Computed values

Calculations on the Al_Si-V_C complex in 3C-SiC (3C polytype, charge 0, spin 1/2, about Cs symmetry, nucleus: C with 4 Si at 1.86 to 1.89 Å, 4.88 Å from the atom with the most spin, mean of 2 alike) with DD-PBE0 on HSE06 geometries yield a ¹³C Fermi contact term a of 25.6 MHz, a dipolar ¹³C hyperfine coupling constant T (A∥ = a_iso + 2T) of 3.44 MHz and a N↑ − N↓ in the atom's Voronoi cell of 0.036 electrons.
With r2SCAN on HSE06 geometries, we obtain for the Ge_C-O_C complex in C in Fd3̄m (charge +1, spin 1/2, about Cs symmetry, nucleus: C with 4 C at 1.53 to 1.55 Å, 2.32 Å from the atom with the most spin, mean of 2 alike) (remark: in a test radical the isotropic part was over 25% off the all-electron value) a ¹³C Fermi contact term a of 44.7 MHz and a dipolar ¹³C hyperfine coupling constant T (A∥ = a_iso + 2T) of 5.28 MHz.